Formula, System, Functional, Remark, Initial-state Zn 1s binding-energy shift (relative to its element's mean in the defect-free film) [eV], Initial-state Zn 1s binding-energy shift (relative to the same atom without the defect) [eV]
amorphous phase of InGaZnO4 (3 K/ps quench), "Zn atom (bonded to 4 O; 3.17 Å from the defect) at an O vacancy holding two H (charge +2; as one H on metal and a hydroxyl; the missing O was bonded to 1 In, 1 Ga and 2 Zn; nearest metals Ga at 1.9 Å, Zn at 2.1 Å, Zn at 2.5 Å, In at 2.6 Å and Ga at 3.5 Å)", r2SCAN meta-GGA, "not checked against measurements; a learned potential made the glass; includes a lasting rearrangement of the glass; without the cell's charged background, about 0.2 eV higher per unit of positive charge; with the core hole its sign may differ", 0.56, 0.16